Calculated properties

When the reactant complex of the gas-phase oxidative addition RhCp(CO) + CH3CH2I → Rh(C2H5)CpI(CO) (singlet) is calculated with ωB97X-D3(BJ), the entropy relative to the separated reactants at 298 K and 1 bar is -172.2 J/(mol K) and the Hirshfeld charge of the first reactant fragment is -0.18 e.
We ran r2SCAN+rVV10 on rescaled rev-vdW-DF2 geometries on Ta substituting for one Si atom at a depth of 2.5 Å in Si-terminated tetragonal MoSi2(112) (remark: the same calculation in rev-vdW-DF2 missed its lab check on pure metals) and found that its ΔE_sub (Ta from Ta(s), Si to Si(s)) is 1.29 eV and its impurity segregation energy, E(this site) − E(same site type 4.4 Å deep) is -0.39 eV.
When decomposition of adsorbed CH3C(C)CC(CH3)CO to adsorbed CH3C(C)CCCH3 and adsorbed CO on the Ru(10-11) surface is calculated with rev-vdW-DF2 (remark: this method missed its lab check), the forward activation barrier from the adsorbed reactant is 1.06 eV.
We ran rev-vdW-DF2 on an adlayer of AlCl on Ir(111) (1.03 nm² cell) (remark: lies above a mixture of thinner and denser layers in rev-vdW-DF2) and found that its Φ at 2.9 adsorbates per nm² is 6.12 eV, its adsorbate Bader charge, averaged over the adlayer, at 2.9 adsorbates/nm² is 1.29 e, its Φ at 3.9 adsorbates per nm² is 4.91 eV, its adsorbate Bader charge, averaged over the adlayer, at 3.9 adsorbates/nm² is 1.26 e, its Φ at 4.8 adsorbates per nm² is 5.12 eV and its adsorbate Bader charge, averaged over the adlayer, at 4.8 adsorbates/nm² is 1.27 e.
We ran DFT-PBEsol on Hf replacing Si in beta-silicon nitride (charge state q = 0) (remark: its small supercell probably lowers the symmetry) and found that its interatomic separation r(Hf-N) for the 3 N atoms closest to Hf is 1.98 Å, its radial force constant k_r between Hf and each of its 3 nearest N neighbours is 19.6 eV/Å², its separation between hafnium and its 4th closest neighboring nitrogen atom is 2.00 Å and its spring constant along the line from hafnium to the 4th closest nitrogen atom is 17.4 eV/Å².
We ran HSE06//r2SCAN+rVV10 on hydroxylated α-Al2O3(0001) with 15.3 bridging OH/nm², after substitution of 5.1 OH/nm² by Cl (1.37 nm² slab cell) (remark: a rebuilt layer, which a real surface needn't reach) and found that its highest occupied state of the slab relative to the vacuum level is -8.67 eV and its lowest unoccupied state of the slab, referenced to the vacuum level is -2.73 eV.
When an O atom (bonded to 2 In and 2 Zn; 2.87 Å from the defect) at an O vacancy (charge 0; the missing O was bonded to 3 In and 1 Zn; nearest metals Zn at 1.9 Å, In at 2.1 Å, In at 2.2 Å, In at 2.7 Å and Zn at 3.3 Å) in indium zinc oxide (amorphous, 1 In per 1 Zn) is calculated with DFT-r2SCAN (remark: such values missed their lab check; a learned potential made the glass; the structure isn't a minimum in HSE06; it may ionize in a larger cell), the C_Q (e²qQ/h) of ¹⁷O is 0.99 MHz and the η_Q is 0.77.
We ran ωB97M-V//ωB97X-D3(BJ) on the ionizing collision of an electron with a free CFClBr molecule producing CFCl + Br⁺ + 2e (remark: not checked against measurements) and found that its thermochemical threshold at 0 K is 13.44 eV.
We ran B2GP-PLYP-D3(BJ)//ωB97X-D3(BJ) on the gas-phase dissociative ionization e⁻ + SnHMe2 → SnHMe + CH3⁺ + 2 e⁻ (remark: not checked against measurements) and found that its thermochemical threshold at 0 K is 11.42 eV.
When the reaction OH* + phenol → OPh* + H2O on amorphous SiO2 with a methylated surface, used as a model of SiOCH, having 2.8 Si-CH3 and 1.4 OH per square nanometer (in-plane cell area 1.45 nm²) is calculated with ωB97M-V//r2SCAN+rVV10 (remark: r2SCAN+rVV10 missed its lab check on barriers; one patch of a glass that a learned potential made; the slab may have a lower form), the ΔE‡ (from the adsorbed state) is 1.49 eV and the transition-state energy relative to the separated reactants is 0.61 eV.
We ran transition-state theory on rev-vdW-DF2//r2SCAN+rVV10 on the reaction [C4H9S]* + Mo(PhEt)2 → [C4H9S]Mo(PhEt)* + PhEt (Mo(PhEt)2 = bis(ethylbenzene)molybdenum) at a full inhibitor layer of butanethiol (bound by BuSH → C4H9S* + ½ H2; 5.6 per nm²), less one molecule per cell, on bare TiN(100) (1.78 nm² cell, gas at 10 Pa) (remark: not checked against measurements; a product has no bond to the surface, and might desorb; a structure isn't fully relaxed; from a constrained structure, not a true saddle; its electronic state is in doubt; the reference layer relaxed to a lower form; with estimated vibrations) and found that its log10 of the net rate per site in s⁻¹ at 150 °C, ignoring competing reactions is -38.2, its log10 of the net rate per site in s⁻¹ at 250 °C, ignoring competing reactions is -31.3 and its log10 of the net rate per site in s⁻¹ at 350 °C, ignoring competing reactions is -26.5.
We ran rev-vdW-DF2 on r2SCAN+rVV10 geometries on the reaction Si-N + H2S → Si-SH + H-N of one molecule with one Si-N bond in Si44N62H26 model of a-SiN:H with 20% hydrogen content (at one 1.79 Å bond picked for a low transition state, with the attacked Si bonded to 1 H and 3 N, and the leaving N to 1 H and 2 Si at angles of 119° and 126° to the bond) (remark: barely checked against measurements; the glass is a bond-switching model; probably about 0.2 eV too low, to judge by coupled cluster on molecules; includes a lasting rearrangement of the glass) and found that its relative TS energy ΔE_TS (w.r.t. the gas-phase reactant and guest-free glass) is 0.52 eV.
We ran RPBE//rev-vdW-DF2 on the dissociation of cyclo[CH(SiCl)CHCHCHCH]* into cyclo[CH(Si)CHCHCHCH]* and Cl* on the Si-terminated PtSi(011) surface (axes b < a < c) (remark: not checked against measurements) and found that its energy change of the surface reaction, each species adsorbed on its own is -0.32 eV.
We ran transition-state theory on ωB97M-V//r2SCAN+rVV10 on butanethiol adsorbed on AlN(0001) with 0.75 ML NH2 + 0.25 ML NH3 on the surface Al atoms (in-plane cell area 1.00 nm²) (remark: not checked against measurements; the polar slab has an unscreened field) and found that its k_B T² d ln k_des/dT for molecular desorption at 250 °C is 0.47 eV, its log10 of the rate coefficient for molecular desorption in s⁻¹ at 150 °C is 11.4 and its log10 of the rate coefficient for molecular desorption in s⁻¹ at 250 °C is 12.5.
When the O-loss channel forming CH2F⁻ in DEA to gaseous CH2FO (parent molecule: fluoromethoxy radical) is calculated with B2GP-PLYP-D3(BJ)//ωB97X-D3(BJ) (remark: not checked against measurements), the thermochemical threshold at 0 K is 4.13 eV.
We ran HSE06 on r2SCAN geometries on an In atom (bonded to 6 O at 2.10 to 2.45 Å) in amorphous mixed oxide of indium, gallium and zinc in the atomic proportions 2:1:1 (no defects, quench #6) (remark: such values missed their lab check, which had only other elements; a learned potential made the glass) and found that its ¹¹⁵In nuclear quadrupole coupling constant (C_Q) is -198 MHz.